Computed values

GaN: GaN with 1 Al and 2 H added, and 1 Ga removed, in charge state +2, structure 63a261 by DFT (r2SCAN) → E − E_initial -0.23 eV
TiN: the TiN(001) surface with 2 O, 1 W and 3 H added, structure 8e690c by PBEsol → E − E_initial -9.19 eV